Computed values

Within r²SCAN, Zr2Rh12P7 [P-3] is found to have a nearest neighbours (Rh–P) of 2.26 Å and a nearest neighbours (Zr–Rh) of 2.94 Å.
Within r²SCAN, tetragonal CaCo$_2$Si$_2$ [I4/mmm, No. 139] is found to have a states at the Fermi level per eV per atom of its element (Ca 3d) of 0.22, a states at the Fermi level per eV per atom of its element (Co 3d) of 0.40 and a states at the Fermi level per eV per atom of its element (Si 3p) of 0.19.
Within r²SCAN, rhombohedral Sc$_4$MgRu$_2$Ga [R$\bar{3}$m, No. 166] is found to have a quadrupole coupling size (Ru) of 15.6 MHz, a highest NQR line (Ru) of 4.69 MHz, a field gradient Vzz (Ga) of 0.23 ×10²¹ V/m², a field gradient's asymmetry (Ga) of 0.00, a quadrupole coupling size (Ga) of 0.972 MHz and a highest NQR line (Ga) of 0.486 MHz.
monoclinic SrCu$_3$Sb$_2$ [C2/m, No. 12] was studied in r²SCAN, where its plasma frequency equals 3.18 eV, its rms Fermi velocity equals 5.78 ×10⁵ m/s, its resistivity times mean free path equals 29.8 ×10⁻¹⁶ Ω m², its lowest plasma frequency equals 1.92 eV, its highest plasma frequency equals 3.91 eV and its resistivity times mean free path along best axis equals 20.0 ×10⁻¹⁶ Ω m².
monoclinic Cs$_4$Au$_2$HBr [P2/m, No. 10] was studied in r²SCAN+rVV10, where its distance to the next valence band equals 0.80 eV.
Within HSE, triclinic Tl$_2$AgVBr$_6$ [P$\bar{1}$, No. 2] is found to have a theoretical least direct gap of 2.34 eV and a theoretical band gap with spin-orbit coupling of 2.24 eV.
Within r²SCAN+U, BiMn3(BO3)4 [C2] is found to have a gap slope with pressure of -3.5 meV/GPa, a theoretical gap slope with log volume of 0.46 eV, a theoretical least direct gap slope with log volume of 1.21 eV, a log moment slope with log volume of 0.23 and a hydrostatic bulk modulus of 133 GPa.
Within r²SCAN, tetragonal Lu$_5$Pd$_2$Sb [I4/mcm, No. 140] is found to have a shear modulus of 29.9 GPa, a Young's modulus of 79.7 GPa, a Poisson ratio of 0.33, a density of 10.6 g/cm³, a hydrostatic bulk modulus of 78.3 GPa and a universal anisotropy index of 1.2.
Within r²SCAN+U, cubic perovskite strontium nickelate is found to have a plasma frequency of 3.59 eV, a rms Fermi velocity of 3.38 ×10⁵ m/s, a resistivity times mean free path of 14.7 ×10⁻¹⁶ Ω m² and a spin polarisation of current of 100 %.
ZrIrPdIn [F-43m] was studied in r²SCAN, where its electrons per atom (filled shells, Zr 4d) equals 2.9, its band centre from the Fermi level (filled shells, Zr 4d) equals -3.12 eV, its electrons per atom (filled shells, Ir 5d) equals 8.1, its band centre from the Fermi level (filled shells, Ir 5d) equals -2.87 eV, its electrons per atom (filled shells, Pd 4d) equals 9.3 and its band centre from the Fermi level (filled shells, Pd 4d) equals -3.67 eV.
FeV2O6 [C2/c] was studied in r²SCAN+U, where its gap slope with pressure equals -31.6 meV/GPa, its theoretical gap slope with log volume equals 1.95 eV, its theoretical least direct gap slope with log volume equals 1.98 eV, its log moment slope with log volume equals -0.03 and its hydrostatic bulk modulus equals 61.5 GPa.
Within r²SCAN, orthorhombic ThPaN$_3$ [Pnma, No. 62] is found to have a mean Bader charge (Th) of 2.46 e, a mean Bader charge (Pa) of 2.57 e and a mean Bader charge (N) of -1.67 e.
monoclinic SrIrSb [C2/m, No. 12] was studied in r²SCAN+rVV10, where its states at the Fermi level per eV per atom of its element (Sr 4d) equals 0.13, its states at the Fermi level per eV per atom of its element (Ir 5d) equals 0.37, its states at the Fermi level per eV per atom of its element (Sb 5s) equals 0.020 and its states at the Fermi level per eV per atom of its element (Sb 5p) equals 0.27.
Within r²SCAN, rhombohedral BaAu$_6$Si [R$\bar{3}$m, No. 166] is found to have a wavelength (dip in reflectance) of 720 nm and a reflectance (dip in reflectance) of 53 %.
Y2InSbO7 [Imma] was studied in r²SCAN, where its gap slope with pressure equals 33.4 meV/GPa, its theoretical gap slope with log volume equals -5.91 eV, its theoretical least direct gap slope with log volume equals -5.91 eV and its hydrostatic bulk modulus equals 177 GPa.
monoclinic Ba$_3$Pd$_2$In [P2$_1$/c, No. 14] was studied in r²SCAN, where its states at the Fermi level equals 0.73 per eV per atom.
Within r²SCAN, Co2Al3 [I4/mmm] is found to have a mean interband ε2 from 800 to 2500 nm of 16.
orthorhombic CaMn$_2$O(PO$_4$)$_2$ [Pnma, No. 62] was studied in r²SCAN+U, where its mean Bader charge (Ca) equals 1.68 e, its mean Bader charge (Mn) equals 1.91 e, its mean Bader charge (P) equals 3.88 e and its mean Bader charge (O) equals -1.47 e.
tetragonal Ni$_9$CuZn$_2$ [P4/mmm, No. 123] was studied in r²SCAN, where its mean Bader basin volume (Ni) equals 11.1 Å³, its mean Bader basin volume (Cu) equals 10.5 Å³ and its mean Bader basin volume (Zn) equals 10.4 Å³.
triclinic FeV(P$_2$O$_7$)$_2$ [P1, No. 1] was studied in HSE, where its sizes of the largest moments within atomic spheres (Fe) equals 4.12 μB.
Within r²SCAN+rVV10, monoclinic NaTl$_2$InBr$_4$ [P2/m, No. 10] is found to have a quadrupole coupling size (In) of 22.6 MHz and a highest NQR line (In) of 3.65 MHz.
Within r²SCAN, Hf6MoSb2 [P-62m] is found to have a permittivity at 633 nm (ε1) of 2.3 and a permittivity at 633 nm (ε2) of 19.
Li8Zn2Ge3 [R-3c] was studied in r²SCAN, where its nearest neighbours (Li–Li) equals 2.43 Å and its nearest neighbours (Zn–Ge) equals 2.52 Å.
Within r²SCAN+rVV10, monoclinic CdSnSbAs [Cc, No. 9] is found to have an energy of formation of -0.11 eV/atom.